DFT results

compound	system	method	remark	result
amorphous indium gallium zinc oxide with an atomic ratio of In:Ga:Zn = 1:3:6	Zn atom (bonded to 4 O; 3.30 Å from the defect) at interstitial H (charge +1; as a hydroxyl; nearest metals Zn at 2.2 Å, Zn at 2.4 Å, Ga at 2.4 Å, In at 2.7 Å and Zn at 2.8 Å)	DFT (r2SCAN)	such values missed their lab check; a learned potential made the glass	⁶⁷Zn C_Q -19.1 MHz; EFG asymmetry parameter η 0.73
amorphous In-Ga-Zn oxide (In:Ga:Zn = 2:1:3)	Zn atom (bonded to 4 O; to 5 O without the defect; 2.43 Å from the defect) at an O vacancy holding one H (charge -1; as H on metal; the missing O was bonded to 1 In and 3 Zn; nearest metals Zn at 2.0 Å, Zn at 2.2 Å, In at 2.2 Å, Zn at 2.4 Å and Zn at 3.2 Å)	HSE06 on r2SCAN geometries	such values missed their lab check; a learned potential made the glass; it may ionize in a larger cell; metals trap two of the electrons, and in HSE06 such forms are almost never as stable as charge +1	⁶⁷Zn C_Q 44.6 MHz
amorphous Ga-Zn oxide (Ga:Zn = 1:5)	Zn atom (bonded to 4 O; 2.45 Å from the defect) at interstitial H (charge +1; as a hydroxyl; nearest metals Zn at 2.4 Å, Zn at 2.5 Å, Zn at 2.5 Å, Zn at 2.6 Å and Zn at 2.8 Å)	HSE06 on r2SCAN geometries	such values missed their lab check; a learned potential made the glass; includes a lasting rearrangement of the glass	⁶⁷Zn C_Q -17.8 MHz
amorphous oxide of In and Zn in the atomic ratio 1:2	Zn atom (with a share of the trapped electrons; neighbours O at 1.97, 2.03 and 2.06 Å; nearest metal In at 2.64 Å; 1.96 Å from the defect) at an O vacancy with one H 4.2 Å away (charge -1; as H on metal; the missing O was bonded to 2 In and 2 Zn; the metals nearest to the vacant site are In at 1.6 Å, Zn at 2.0 Å, Zn at 2.5 Å, In at 3.1 Å and Zn at 3.3 Å)	HSE06 on r2SCAN geometries	such values missed their lab check; a learned potential made the glass; it may ionize in a larger cell; metals trap two of the electrons, and in HSE06 such forms are almost never as stable as charge +1	⁶⁷Zn C_Q -14.7 MHz; EFG asymmetry parameter η 0.66
amorphous In-Zn oxide (In:Zn = 1:3)	Zn atom (bonded to 5 O; to 4 O without the defect; 2.64 Å from the defect) at interstitial H (charge -1; as a hydroxyl; nearest metals Zn at 2.2 Å, Zn at 2.4 Å, Zn at 2.5 Å, Zn at 2.5 Å and Zn at 2.6 Å)	HSE06 on r2SCAN geometries	such values missed their lab check; a learned potential made the glass; it may ionize in a larger cell; metals trap two of the electrons, and in HSE06 such forms are almost never as stable as charge +1	⁶⁷Zn C_Q -25.2 MHz
amorphous indium gallium zinc oxide with an atomic ratio of In:Ga:Zn = 1:2:1	Zn atom (bonded to 4 O; 2.80 Å from the defect) at an O vacancy (charge +2; the missing O was bonded to 1 In and 2 Ga; nearest metals In at 2.4 Å, Ga at 2.4 Å, Zn at 2.7 Å, Zn at 2.8 Å and Zn at 3.0 Å)	HSE06 on r2SCAN geometries	such values missed their lab check; a learned potential made the glass	⁶⁷Zn C_Q -15.8 MHz
amorphous oxide of Ga and Zn in the atomic ratio 5:1	Zn atom (bonded to 5 O; 3.88 Å from the defect) at an O vacancy holding one H (charge -1; as H on metal; the missing O was bonded to 3 Ga; nearest metals Ga at 1.6 Å, Ga at 2.1 Å, Ga at 2.2 Å, Zn at 3.2 Å and Ga at 3.6 Å)	DFT (r2SCAN)	such values missed their lab check; a learned potential made the glass; metals trap two of the electrons	⁶⁷Zn C_Q -18.1 MHz; EFG asymmetry parameter η 0.75
amorphous indium gallium zinc oxide with an atomic ratio of In:Ga:Zn = 2:3:1	Zn atom (bonded to 4 O; 3.02 Å from the defect) at an O vacancy holding two H (charge 0; as two H on metals; the missing O was bonded to 2 In and 1 Ga; nearest metals Ga at 1.8 Å, In at 2.1 Å, In at 2.5 Å, Ga at 3.0 Å and Zn at 3.0 Å)	DFT (r2SCAN)	such values missed their lab check; a learned potential made the glass; the sign means little, as η is near 1	⁶⁷Zn C_Q -17.7 MHz; EFG asymmetry parameter η 0.92
amorphous indium gallium zinc oxide with an atomic ratio of In:Ga:Zn = 1:3:2	Zn atom (bonded to 4 O; to 5 O without the defect; 2.35 Å from the defect) at an O vacancy (charge +2; the missing O was bonded to 3 Ga and 1 Zn; nearest metals Ga at 2.1 Å, Ga at 2.3 Å, Ga at 2.3 Å, Zn at 2.4 Å and Ga at 3.0 Å)	DFT (r2SCAN)	such values missed their lab check; a learned potential made the glass	⁶⁷Zn C_Q 18.8 MHz; EFG asymmetry parameter η 0.72
amorphous oxide of Ga and Zn in the atomic ratio 1:2	Zn atom (bonded to 5 O; to 4 O without the defect; 2.45 Å from the defect) at interstitial H (charge -1; as a hydroxyl; nearest metals Zn at 2.4 Å, Zn at 2.4 Å, Zn at 2.7 Å, Zn at 2.9 Å and Ga at 3.3 Å)	HSE06 on r2SCAN geometries	such values missed their lab check; a learned potential made the glass; metals trap two of the electrons, and in HSE06 such forms are almost never as stable as charge +1; includes a lasting rearrangement of the glass; the sign means little, as η is near 1	⁶⁷Zn C_Q -17.8 MHz
amorphous In-Zn oxide (In:Zn = 1:5)	Zn atom (bonded to 4 O; 3.52 Å from the defect) at an O vacancy (charge 0; the missing O was bonded to 1 In and 3 Zn; nearest metals In at 2.1 Å, Zn at 2.2 Å, Zn at 2.5 Å, Zn at 2.7 Å and Zn at 3.1 Å)	HSE06 on r2SCAN geometries	such values missed their lab check; a learned potential made the glass; it may ionize in a larger cell	⁶⁷Zn C_Q 14.1 MHz
amorphous oxide of Ga and Zn in the atomic ratio 1:1	Zn atom (bonded to 4 O at 1.88 to 2.21 Å), undefected host, quenched structure no. 3	LAK on r2SCAN geometries	such values missed their lab check; a learned potential made the glass	⁶⁷Zn C_Q -38.2 MHz
amorphous In-Zn oxide (In:Zn = 2:1)	Zn atom (bonded to 4 O; 2.64 Å from the defect) at an O vacancy holding two H (charge 0; as two H on metals; the missing O was bonded to 1 In and 2 Zn; nearest metals Zn at 2.0 Å, In at 2.1 Å, Zn at 2.3 Å, In at 3.4 Å and In at 3.4 Å)	HSE06 on r2SCAN geometries	such values missed their lab check; a learned potential made the glass	⁶⁷Zn C_Q 31.9 MHz
amorphous In-Ga-Zn oxide (In:Ga:Zn = 3:2:1)	Zn atom (bonded to 5 O; 2.48 Å from the defect) at an O vacancy (charge 0; the missing O was bonded to 1 In, 2 Ga and 1 Zn; nearest metals Ga at 1.8 Å, In at 1.8 Å, Zn at 2.5 Å, Ga at 2.5 Å and Ga at 3.5 Å)	DFT (r2SCAN)	such values missed their lab check; a learned potential made the glass	⁶⁷Zn C_Q 26.4 MHz; EFG asymmetry parameter η 0.54
amorphous oxide of Ga and Zn in the atomic ratio 2:1	Zn atom (bonded to 4 O; 3.70 Å from the defect) at an O vacancy (charge 0; the missing O was bonded to 3 Ga; nearest metals Ga at 1.4 Å, Ga at 2.2 Å, Ga at 2.8 Å, Zn at 3.3 Å and Ga at 3.3 Å)	HSE06 on r2SCAN geometries	such values missed their lab check; a learned potential made the glass	⁶⁷Zn C_Q -17.0 MHz
amorphous indium gallium zinc oxide with an atomic ratio of In:Ga:Zn = 2:1:2	Zn atom (bonded to 5 O; 3.67 Å from the defect) at an O vacancy (charge +2; the missing O was bonded to 2 In, 1 Ga and 1 Zn; nearest metals Zn at 2.0 Å, Ga at 2.5 Å, In at 2.6 Å, In at 2.7 Å and Ga at 2.8 Å)	LAK on r2SCAN geometries	such values missed their lab check; a learned potential made the glass	⁶⁷Zn C_Q 22.3 MHz
amorphous indium gallium zinc oxide with an atomic ratio of In:Ga:Zn = 1:1:2	Zn atom (bonded to 4 O; 3.52 Å from the defect) at an O vacancy holding one H (charge +1; as H on metal; the missing O was bonded to 1 Ga and 3 Zn; nearest metals Zn at 1.8 Å, Zn at 1.8 Å, Zn at 2.2 Å, Ga at 2.7 Å and Zn at 3.3 Å)	HSE06 on r2SCAN geometries	such values missed their lab check; a learned potential made the glass; the sign means little, as η is near 1	⁶⁷Zn C_Q -10.9 MHz
amorphous indium gallium zinc oxide with an atomic ratio of In:Ga:Zn = 5:1:6	Zn atom (with a share of the trapped electrons; neighbours O at 1.92, 2.03 and 2.11 Å; nearest metal In at 2.56 Å; 1.76 Å from the defect) at an O vacancy with one H 3.7 Å away (charge -1; as H on metal; the missing O was bonded to 2 In and 2 Zn; the metals nearest to the vacant site are Zn at 1.8 Å, In at 2.0 Å, Zn at 2.3 Å, In at 2.7 Å and In at 3.4 Å)	LAK on r2SCAN geometries	such values missed their lab check; a learned potential made the glass; it may ionize in a larger cell; metals trap two of the electrons, and in HSE06 such forms are almost never as stable as charge +1	⁶⁷Zn C_Q -19.6 MHz; EFG asymmetry parameter η 0.68
amorphous indium gallium zinc oxide with an atomic ratio of In:Ga:Zn = 1:1:4	Zn atom (bonded to 4 O and 1 H; to 4 O without the defect; 2.22 Å from the defect) at interstitial H (charge -1; as H on metal; nearest metals Zn at 1.8 Å, Ga at 1.8 Å, Zn at 2.2 Å, Zn at 2.5 Å and Zn at 2.7 Å)	DFT (r2SCAN)	such values missed their lab check; a learned potential made the glass; usually not the lowest form at this charge	⁶⁷Zn C_Q -10.8 MHz; EFG asymmetry parameter η 0.69
InGaZnO4 (amorphous)	Zn atom (bonded to 4 O; 3.98 Å from the defect) at an O vacancy with one H 2.3 Å away (charge +1; as H on metal; the missing O was bonded to 1 In, 1 Ga and 2 Zn; the metals nearest to the vacant site are Ga at 2.0 Å, Zn at 2.2 Å, Zn at 2.4 Å, In at 3.0 Å and Ga at 3.1 Å)	LAK on r2SCAN geometries	such values missed their lab check; a learned potential made the glass	⁶⁷Zn C_Q 16.6 MHz